Computed values

r²SCAN shifted to the HSE06 gap run on trigonal Bi2O3 (P-3m1) finished: computed onset energy in excess of the band gap Eg = 0.46 eV, photon energy at which the direct absorption coefficient reaches 10 μm⁻¹ = 3.11 eV, linear absorption coefficient (direct transitions, 589 nm) = 0.00 per μm, ideal PCE at 0.5 μm absorber thickness (direct transitions only) = 10.5 %
r²SCAN+rVV10 run on orthorhombic Rb2PtAs2 (Cmcm) finished: C11 = 38.0 GPa, C12 = 17.3 GPa, C13 = 7.6 GPa, C22 = 38.3 GPa, C23 = 24.1 GPa, C33 = 47.3 GPa
r2SCAN run on orthorhombic PtSiAs (Pbca) finished: convex hull distance ΔE_hull = 0.0 meV atom⁻¹, cohesive energy per atom = 4.96 eV atom⁻¹, density = 9.58 g/cm³, formation energy per atom including spin-orbit coupling = -0.548 eV atom⁻¹
r2SCAN run on hexagonal ordered Sc5As1.5P1.5 (P-62m) finished: mean Bader charge on scandium atoms = 1.33 e, mean Bader charge on arsenic atoms = -2.09 e, mean Bader charge on phosphorus atoms = -2.16 e
r2SCAN run on orthorhombic LaNiGa2 (Cmcm) finished: NN Ni–Ga separation = 2.45 Å, NN La–Ni separation = 3.07 Å
r²SCAN+rVV10 run on TaH6C2O2Br3 (P-1) finished: EFG tensor eigenvalue Vzz for Ta = -25.0 ×10²¹ V/m², EFG asymmetry parameter η at the Ta site = 0.57, magnitude of e²qQ/h at the Ta site = 1917 MHz, max. NQR freq. (Ta) = 397 MHz
r²SCAN+rVV10 run on Pd2InF8 (C2/m) finished: C44 = 10.1 GPa, C55 = 15.4 GPa, C66 = 19.8 GPa, C15 = -21.6 GPa, C25 = 2.0 GPa, C35 = -11.0 GPa
r2SCAN run on tetragonal La2MgZrO (P4/mmm) finished: Re(ε) at 633 nm = 1.4, imaginary permittivity ε″ at 633 nm = 24